Formula, System, Functional, Summed spin population Σρ(Al) [electrons], Summed spin population Σρ(F) [electrons], Summed spin population Σρ(O) [electrons]
theta-Al2O3, "substitutional F impurity at the O site paired with an O-site vacancy, defect charge 0, S = 1/2, O positions (3 × Al, d_avg = 1.83 Å) and (3 × Al, d_avg = 1.79 Å), ~C1 point symmetry", r²SCAN on HSE06 geometries, 0.69, 0.04, 0.27